formula; symmetry; case; theory; remark; result
Al (aluminum); Fm-3m, #225; B_i-O_i defect pair, 108-site cell, pair separation 4.42 Å, no common host neighbours, B with 6 and O with 4 Al neighbours; PBEsol on rescaled r2SCAN geometries; not checked against measurements; E_b (positive if bound) -0.014 eV
hexagonal ruthenium (Ru); No. 194; Al on one Ru site paired with Cl displaced from the center of a second, vacant Ru site, 96-site supercell, 2.88 Å apart, on lattice sites 2.71 Å apart, sharing 1 host neighbour, Cl beside 3 Ru; RPBE on rescaled r2SCAN geometries; "the same calculation in r2SCAN missed its lab check on indium's pairs in Cu and Ag; may include binding to the vacancy beside Cl; the interaction reaches far, so further shells and periodic images may matter"; E_b (positive if bound) 0.141 eV
one Cs atom on a free-standing 1H-MoSe2 monolayer with an Se tetravacancy, two adjacent sites vacant in both the top and bottom faces; -; -; rev-vdW-DF2 on r2SCAN+rVV10 geometries; the same calculation in r2SCAN+rVV10 missed its lab check; "binding strength at the deepest site, measured from the isolated atom (positive if bound) 2.81 eV; energy at the penetration transition state, referenced to the free atom 0.02 eV; energy change from an adatom on the pristine sheet to the most stable site -1.34 eV; energy relative to an adatom on the pristine sheet at the transition state for passing through 1.49 eV"
one O atom on free-standing graphene with a four-atom hole (one C and its three neighbours) whose 6 rim atoms each carry one H; -; -; RPBE-D3(0) on r2SCAN+rVV10 geometries; barely checked against measurements; "energy released on binding the free atom at its most stable site 4.67 eV; E_ads(½ O2) at the deepest site -1.79 eV; deepest-site energy with respect to the adsorbed atom on the undefected layer -2.85 eV"
lone Nb atom on a substrate-free pristine 1T-PtS2 single layer; -; -; RPBE on r2SCAN+rVV10 geometries; "the same calculation in r2SCAN+rVV10 missed its lab check; at its deepest site the atom has taken the place of one Pt, which it pushed off"; binding strength at the deepest site, measured from the isolated atom (positive if bound) 5.96 eV
one Cl atom on free-standing graphene with a 21.8° tilt boundary of pentagons and heptagons; -; -; rev-vdW-DF2 on r2SCAN+rVV10 geometries; "barely checked against measurements; a lower site may be missing"; "energy released on binding the free atom at its most stable site 1.18 eV; E_ads(½ Cl2) at the deepest site 0.24 eV; deepest-site energy with respect to the adsorbed atom on the undefected layer -0.11 eV"
one Cs atom on a free-standing 1H-WSe2 monolayer with an Se tetravacancy, two adjacent sites vacant in both the top and bottom faces; -; -; HSE06+rVV10 on r2SCAN+rVV10 geometries; the same calculation in r2SCAN+rVV10 missed its lab check; "binding strength at the deepest site, measured from the isolated atom (positive if bound) 3.07 eV; energy at the penetration transition state, referenced to the free atom -0.19 eV; energy change from an adatom on the pristine sheet to the most stable site -1.66 eV; energy relative to an adatom on the pristine sheet at the transition state for passing through 1.23 eV"
Cu; Fm-3m; Mn-Cl pair (Mn on Cu's site and Cl on Cu's site), 108-site supercell, 3.74 Å apart, on lattice sites 3.57 Å apart, sharing 4 host neighbours; r2SCAN; this method missed its lab check on indium's pairs in Cu and Ag; E_b (positive if bound) -0.051 eV
Mo (molybdenum); Im-3m, #229; W_Mo–F_Mo pair (with F off-center), 108-site supercell, pair separation 3.80 Å, lattice-site separation 4.46 Å, 2 common host neighbors, F coordinated by 5 Mo; r2SCAN; "this method missed its lab check on indium's pairs in Cu and Ag; may include binding to the vacancy beside F"; E_b (positive if bound) -0.010 eV
Ag (silver); Fm-3m, #225; substitutional In-Ni pair (both on Ag sites), supercell of 108 sites, pair distance 5.03 Å, ideal sites 5.03 Å apart, 2 shared host neighbours; r2SCAN; "this method missed its lab check on indium's pairs in Cu and Ag; may not be converged with the k-mesh"; E_b (positive if bound) -0.006 eV
Rh; Fm-3m; Cu-O pair (Cu on Rh's site and interstitial O), 108-site supercell, 1.84 Å apart, sharing no host neighbours, O beside 3 Rh; r2SCAN; not checked against measurements; E_b (positive if bound) 0.344 eV
one S atom on free-standing monolayer h-BN with a four-atom hole (one N and its three neighbours); -; -; rev-vdW-DF2 on r2SCAN+rVV10 geometries; barely checked against measurements; energy released on binding the free atom at its most stable site 5.79 eV